{"formula": "Mn6Nb4SiGe", "sg": "No. 164", "xc": "HSE06", "magnetic moment [μB/atom]": 1.60}
{"formula": "MoW4Ta2(010) slab", "sg": "No. 8", "case": "film thickness 6.7 Å", "xc": "vdW-DF-C09", "vacuum work function [eV]": 4.56}
{"formula": "MoTa5(110) slab", "sg": "No. 123", "case": "film thickness 4.6 Å", "xc": "PET-OMat-S (machine-learned potential)", "surface energy per unit area [J m⁻²]": 2.34}
{"formula": "Cu7Pt3", "sg": "No. 2", "xc": "MVS", "electronic DOS in a window of about ±0.4 eV centered on the Fermi energy [states/eV per atom]": 0.398}